Relaxed structures from a DFT study of the aqueous equilibrium [Ta(C6H5O7)(OH)3]⁻ ⇌ [TaO(C6H5O7)(OH)2]²⁻ + H⁺; ligand, in any protonation state: citrate

They can include metastable forms and fragments. Learned potentials proposed many of the starting structures.

A dissolved species (6 C, 7 H, 10 O and 1 Ta atoms, charge -2, singlet), relaxed in B3LYP-D4 in a continuum of water:
24
pbc="F F F"
Ta -2.064 0.706 0.03
O -0.172 0.562 -0.752
C 0.802 -0.117 0.019
C 2.207 0.392 -0.357
C 2.378 1.898 -0.321
O 1.325 2.618 -0.686
O 3.429 2.444 -0.019
C 0.722 -1.632 -0.232
C -0.64 -2.288 -0.006
O -1.668 -1.542 0.164
O -0.697 -3.533 -0.016
C 0.488 0.175 1.513
O -0.708 0.622 1.711
O 1.314 -0.035 2.403
H 2.414 0.083 -1.396
H 2.97 -0.066 0.283
H 0.994 -1.817 -1.284
H 1.467 -2.158 0.384
O -3.481 0.282 1.34
O -2.946 0.238 -1.671
O -2.281 2.474 -0.058
H -3.489 -0.6 1.741
H -2.918 -0.691 -1.946
H 0.552 1.983 -0.842

A dissolved species (6 C, 9 H, 11 O and 1 Ta atoms, charge -2, singlet), relaxed in B3LYP-D4 in a continuum of water:
27
pbc="F F F"
Ta 1.557 0.216 0.84
O -0.179 -0.614 0.53
C -0.896 -0.358 -0.663
C -0.383 -1.343 -1.727
C 1.123 -1.271 -1.99
O 1.892 -0.653 -1.153
O 1.575 -1.824 -3.005
C -2.389 -0.493 -0.397
C -2.944 0.46 0.674
O -4.102 0.216 1.098
O -2.243 1.45 1.053
C -0.529 1.064 -1.15
O 0.55 1.524 -0.619
O -1.182 1.641 -2.025
H -0.902 -1.197 -2.685
H -0.607 -2.369 -1.389
H -2.951 -0.306 -1.325
H -2.612 -1.527 -0.096
O 1.591 -0.029 2.814
O 2.917 1.586 0.55
O 2.851 -1.281 1.081
O 0.253 1.82 1.871
H 2.754 2.37 0.005
H -0.695 1.697 1.559
H 3.132 -1.654 0.232
H 2.169 -0.755 3.092
H 0.249 1.63 2.823

A dissolved species (6 C, 7 H, 10 O and 1 Ta atoms, charge -2, singlet), relaxed in B3LYP-D4 in a continuum of water:
24
pbc="F F F"
Ta -0.474 -0.455 1.892
O 0.28 -0.817 0.138
C 0.545 0.244 -0.76
C 1.673 -0.139 -1.734
C 1.365 -1.4 -2.556
O 1.725 -2.512 -2.079
O 0.767 -1.249 -3.66
C -0.767 0.613 -1.478
C -1.968 0.899 -0.58
O -2.975 1.419 -1.08
O -1.917 0.571 0.672
C 0.989 1.451 0.115
O 0.672 1.319 1.362
O 1.551 2.435 -0.366
H 2.586 -0.304 -1.144
H 1.841 0.709 -2.411
H -1.06 -0.227 -2.126
H -0.614 1.481 -2.135
O -1.19 0.657 3.293
O -1.62 -2.013 1.948
O 1.011 -1.152 2.923
H -1.429 1.595 3.278
H -2.234 -2.24 2.662
H 1.243 -0.884 3.824

A dissolved species (6 C, 7 H, 10 O and 1 Ta atoms, charge -2, singlet), relaxed in B3LYP-D4 in a continuum of water:
24
pbc="F F F"
Ta 2.005 -0.296 0.891
O 0.734 0.126 -0.656
C -0.654 -0.083 -0.465
C -1.439 0.753 -1.491
C -1.094 2.229 -1.504
O 0.176 2.537 -1.27
O -1.908 3.105 -1.753
C -0.98 -1.574 -0.654
C -0.161 -2.552 0.182
O 0.917 -2.133 0.76
O -0.534 -3.73 0.261
C -1.013 0.333 0.994
O -0.013 0.348 1.794
O -2.186 0.585 1.306
H -1.197 0.37 -2.498
H -2.519 0.643 -1.344
H -2.046 -1.765 -0.465
H -0.79 -1.834 -1.709
O 2.444 -0.87 2.73
O 2.517 1.603 1.08
O 3.447 -0.837 -0.014
H 0.67 1.684 -1.044
H 1.76 -0.852 3.416
H 1.862 2.21 1.454

A dissolved species (6 C, 7 H, 10 O and 1 Ta atoms, charge -2, singlet), relaxed in B3LYP-D4 in a continuum of water:
24
pbc="F F F"
Ta -1.853 0.182 1.014
O -0.298 -0.817 0.093
C 0.773 -0.035 -0.4
C 2.05 -0.894 -0.477
C 2.402 -1.638 0.796
O 3.552 -1.877 1.134
O 1.381 -2.072 1.523
C 0.439 0.51 -1.799
C -0.863 1.299 -1.93
O -1.696 1.289 -0.955
O -1.073 1.907 -2.997
C 0.964 1.155 0.584
O -0.05 1.357 1.354
O 1.993 1.835 0.584
H 2.91 -0.287 -0.782
H 1.895 -1.664 -1.251
H 0.361 -0.348 -2.488
H 1.263 1.138 -2.169
O -1.829 -0.684 2.567
O -2.84 1.827 1.506
O -3.245 -0.831 0.054
H 0.527 -1.728 1.095
H -3.081 1.943 2.437
H -3.68 -1.568 0.508

A dissolved species (6 C, 9 H, 11 O and 1 Ta atoms, charge -2, singlet), relaxed in B3LYP-D4 in a continuum of water:
27
pbc="F F F"
Ta -1.588 0.985 0.764
O -0.496 -0.442 -0.02
C 0.765 -0.258 -0.612
C 0.854 -1.077 -1.898
C -0.257 -0.804 -2.924
O -0.856 0.312 -2.895
O -0.48 -1.71 -3.77
C 1.892 -0.648 0.4
C 1.538 -1.872 1.219
O 0.761 -1.692 2.271
O 1.955 -2.993 0.949
C 0.94 1.261 -0.848
O 0.089 1.981 -0.19
O 1.859 1.714 -1.534
H 1.816 -0.872 -2.394
H 0.851 -2.148 -1.647
H 2.061 0.187 1.093
H 2.822 -0.844 -0.148
O -3.067 -0.019 1.551
O -0.386 0.592 2.392
O -2.558 1.197 -0.924
O -1.959 2.768 1.452
H 0.366 -0.744 2.355
H -3.017 -0.377 2.45
H -0.473 1.101 3.211
H -2.067 0.867 -1.716
H -1.369 3.534 1.413

A dissolved species (6 C, 7 H, 10 O and 1 Ta atoms, charge -2, singlet), relaxed in B3LYP-D4 in a continuum of water:
24
pbc="F F F"
Ta 1.676 -0.821 1.069
O 0.665 -0.649 -0.594
C -0.593 0.007 -0.589
C -0.341 1.524 -0.669
C 0.646 2.105 0.342
O 1.369 1.306 1.06
O 0.74 3.336 0.437
C -1.413 -0.546 -1.768
C -2.865 -0.061 -1.927
O -3.061 1.165 -2.154
O -3.775 -0.936 -1.869
C -1.241 -0.322 0.78
O -0.389 -0.77 1.652
O -2.433 -0.131 1.01
H -1.283 2.078 -0.577
H 0.062 1.752 -1.67
H -0.867 -0.274 -2.686
H -1.406 -1.641 -1.683
O 3.464 -0.439 0.424
O 1.958 -0.649 2.978
O 1.825 -2.745 0.95
H 3.796 0.438 0.181
H 1.299 -0.409 3.645
H 2.167 -3.315 1.655

A dissolved species (6 C, 7 H, 10 O and 1 Ta atoms, charge -2, singlet), relaxed in B3LYP-D4 in a continuum of water:
24
pbc="F F F"
Ta 1.88 0.823 -0.583
O -0.162 0.584 -0.646
C -0.739 -0.444 0.138
C -2.227 -0.13 0.379
C -2.504 1.246 0.951
O -3.427 1.479 1.717
O -1.708 2.225 0.539
C -0.609 -1.788 -0.599
C 0.793 -2.172 -1.059
O 1.72 -1.274 -1.064
O 0.997 -3.334 -1.443
C 0.045 -0.528 1.484
O 1.213 -0.002 1.441
O -0.45 -1.093 2.469
H -2.744 -0.168 -0.595
H -2.687 -0.883 1.029
H -1.232 -1.74 -1.508
H -1.008 -2.607 0.017
O 2.155 1.344 -2.263
O 3.684 0.351 0.087
O 1.738 2.576 0.313
H -0.986 1.817 -0.043
H 4.418 0.335 -0.545
H 1.839 3.382 -0.213

A dissolved species with 12 outer waters (6 C, 31 H, 22 O and 1 Ta atoms, charge -2, singlet), relaxed in B3LYP-D4 in a continuum of water:
60
pbc="F F F"
Ta -0.628 -0.791 0.149
O 1.071 -0.674 -0.966
C 2.262 -1.197 -0.405
C 3.481 -0.484 -1.018
C 3.431 1.028 -0.96
O 2.252 1.589 -1.166
O 4.422 1.726 -0.78
C 2.35 -2.708 -0.693
C 1.051 -3.467 -0.466
O 0.118 -2.913 0.206
O 0.927 -4.613 -0.958
C 2.2 -0.938 1.128
O 1.016 -0.627 1.55
O 3.196 -1.033 1.842
H 3.527 -0.747 -2.088
H 4.409 -0.832 -0.549
H 2.646 -2.856 -1.742
H 3.132 -3.176 -0.073
O -1.677 -1.392 1.713
O -1.751 -1.402 -1.323
O -1.085 0.956 0.141
H -1.483 -2.253 2.112
H -1.707 -2.331 -1.662
H 1.558 0.859 -1.208
O -2.317 0.541 3.588
H -2.117 -0.223 2.998
H -2.743 1.174 2.967
O -0.804 5.34 1.129
H -0.217 5.833 0.537
H -0.353 4.465 1.268
O -3.694 0.364 -2.186
H -3.178 1.203 -2.172
H -3.03 -0.319 -1.929
O -1.989 2.573 -1.893
H -2.418 3.286 -1.367
H -1.559 2.015 -1.202
O 6.747 0.604 0.311
H 5.925 0.972 -0.082
H 6.466 0.253 1.17
O 0.358 2.912 1.421
H -0.146 2.256 0.882
H 0.421 2.466 2.295
O -3.133 4.389 -0.072
H -2.328 4.808 0.313
H -3.283 3.605 0.508
O 2.896 -5.741 -2.501
H 2.192 -5.335 -1.939
H 2.623 -6.664 -2.609
O 0.403 1.191 3.641
H -0.567 1.022 3.703
H 0.715 0.497 3.024
O -3.274 2.033 1.409
H -2.483 1.658 0.952
H -4.027 1.533 1.011
O -1.612 -4.022 -2.186
H -0.781 -4.374 -1.801
H -1.5 -4.114 -3.144
O -5.198 0.557 0.083
H -6.011 1.039 -0.131
H -4.706 0.484 -0.778

A dissolved species with 12 outer waters (6 C, 31 H, 22 O and 1 Ta atoms, charge -2, singlet), relaxed in B3LYP-D4 in a continuum of water:
60
pbc="F F F"
Ta -0.661 -0.27 -0.282
O 1.17 -0.421 -1.171
C 2.192 -1.089 -0.454
C 3.566 -0.579 -0.925
C 3.729 0.924 -0.856
O 2.666 1.652 -1.155
O 4.79 1.467 -0.57
C 2.096 -2.608 -0.675
C 0.732 -3.219 -0.379
O -0.249 -2.446 -0.115
O 0.61 -4.463 -0.414
C 1.975 -0.762 1.051
O 0.803 -0.304 1.323
O 2.87 -0.943 1.882
H 3.689 -0.862 -1.984
H 4.375 -1.05 -0.356
H 2.325 -2.821 -1.732
H 2.852 -3.134 -0.073
O -1.98 -0.649 1.122
O -1.702 -0.752 -1.857
O -0.808 1.537 -0.395
H -2.021 -1.529 1.581
H -2.162 -1.629 -1.896
H 1.886 1.028 -1.296
O -2.14 1.206 -3.788
H -1.513 1.892 -3.476
H -2.03 0.481 -3.132
O -2.216 -3.103 2.279
H -3.08 -3.205 2.706
H -2.212 -3.759 1.541
O -3.261 -3.005 -1.684
H -2.848 -3.678 -1.098
H -3.822 -2.464 -1.083
O -4.513 -1.148 -0.024
H -3.658 -0.89 0.389
H -5.064 -1.448 0.714
O -3.217 2.814 -0.331
H -2.347 2.351 -0.419
H -3.79 2.386 -0.985
O 3.072 1.118 3.817
H 2.897 1.921 3.272
H 2.968 0.37 3.193
O -0.245 2.98 -2.623
H -0.574 3.877 -2.463
H -0.399 2.498 -1.771
O 2.575 3.42 2.37
H 3.227 3.645 1.668
H 1.693 3.419 1.93
O 0.031 3.463 1.301
H -0.256 2.747 0.676
H -0.149 4.289 0.829
O 4.514 4.038 0.448
H 4.157 4.629 -0.233
H 4.636 3.174 -0.009
O -3.415 1.51 2.189
H -3.461 2.04 1.365
H -2.897 0.723 1.91
O -2.047 -4.82 0.096
H -1.071 -4.79 -0.097
H -2.286 -5.758 0.147
